{"compound": "elemental tin", "space_group": "P6/mmm", "method": "r²SCAN", "EFG Vzz (Sn) [×10²¹ V/m²]": -8.27, "asymmetry parameter of the electric field gradient at Sn": 0.00}
{"compound": "ScU3O10", "space_group": "P-1", "method": "r²SCAN+U", "elastic tensor component C45 [GPa]": 14.7, "elastic tensor component C46 [GPa]": -34.3, "elastic tensor component C56 [GPa]": -46.7}
{"compound": "HfZr6Bi2", "space_group": "P-62m", "method": "r²SCAN", "Im ε_inter at ħω = 3 eV": 15, "Im ε_inter at ħω = 5 eV": 12}
{"compound": "Y12Ni6Au", "space_group": "Im-3", "method": "r²SCAN", "net magnetization [T]": 0.080, "spin polarization of the density of states at the Fermi level [%]": -22}
{"compound": "YPtCuIn", "space_group": "F-43m", "method": "r²SCAN", "Y-4d N(EF) per eV per Y atom": 0.74, "Pt-5d N(EF) per eV per Pt atom": 0.28, "Cu-3d N(EF) per eV per Cu atom": 0.13, "In-5s N(EF) per eV per In atom": 0.034, "In-5p N(EF) per eV per In atom": 0.53}
{"compound": "SrPt2O4", "space_group": "I41/a", "method": "r²SCAN", "elastic tensor component C11 [GPa]": 122, "elastic tensor component C12 [GPa]": 97.9, "elastic tensor component C13 [GPa]": 80.2, "elastic tensor component C33 [GPa]": 270, "elastic tensor component C44 [GPa]": 62.2, "elastic tensor component C66 [GPa]": 60.2}
{"compound": "Ti2Nb3Al3", "space_group": "Pmmm", "method": "r²SCAN", "mean atomic volume [Å³/atom]": 17}
{"compound": "Ag3InSn2", "space_group": "Cmcm", "method": "r²SCAN", "real part of the dielectric constant at a wavelength of 633 nm": -23, "optical dielectric constant (imaginary part, 633 nm)": 20}
{"compound": "SrAu3Ga3", "space_group": "Pmmn", "method": "r²SCAN", "mean atomic volume [Å³/atom]": 20}
{"compound": "La3Ni7Ge4", "space_group": "C2/m", "method": "r²SCAN", "plasma frequency [eV]": 2.72, "r.m.s. Fermi speed [×10⁵ m/s]": 2.85, "resistivity–mean free path product (ρλ) [×10⁻¹⁶ Ω m²]": 20.4, "lowest plasma frequency ωp [eV]": 2.09, "Drude plasma energy (maximum over directions) [eV]": 3.43, "resistivity × MFP along the best axis [×10⁻¹⁶ Ω m²]": 14.0}
{"compound": "YSc5Sb6", "space_group": "C2/m", "method": "r²SCAN+rVV10", "bare Drude plasma energy [eV]": 2.63, "lowest bulk plasmon energy [eV]": 15.49, "solar absorptance αs (opaque) [%]": 56, "light transmittance τv of a 10 nm layer [%]": 30, "width of the hyperbolic frequency range [eV]": 0.00, "avg. Im ε_inter for λ from 800 to 2500 nm": 11}
{"compound": "Cs4K2CuSi2O8", "space_group": "P42/mnm", "method": "r²SCAN", "bulk elastic modulus [GPa]": 41}